Computed values

CsSb2F11 (P2_1/c, monoclinic) by r2SCAN => effective mass of electrons at an angle of 8° to the crystallographic a axis 0.97 mₑ, effective mass of electrons along the crystallographic b axis 1.0 mₑ, electron effective mass at 8° from c* 1.0 mₑ
AuGe(PO4)2 (C2/m) by r2SCAN => average Bader charge of Au 1.11 e, average Bader charge of Ge 2.70 e, average Bader charge of P 3.90 e, average Bader charge of O -1.45 e
Rb3NaCo2Cl8 (P-3m1) by r2SCAN+U+rVV10 => hole effective mass in the ab plane 19 mₑ, m_h* (∥ c) 50 mₑ
SrCoSeO6 (C2, monoclinic) by r2SCAN+U => electron occupation of the 3d subshell per cobalt atom 6.9, occupied Co 3d band centre relative to the VBM -3.29 eV, electron occupation of the 4p subshell per selenium atom 1.4, occupied Se 4p band centre relative to the VBM -6.36 eV, electron occupation of the 2p subshell per oxygen atom 4.9, occupied O 2p band centre relative to the VBM -2.75 eV